Computed values

Cd₂MgSe₄Zn (Pmm2)
functional: r2SCAN
lowest optical phonon at the zone centre (negative if imaginary): 42.01 cm⁻¹
mean lattice thermal conductivity at 300 K: 6.156 W/(m K)
mean lattice thermal conductivity at 300 K with a single isotope of each element: 6.313 W/(m K)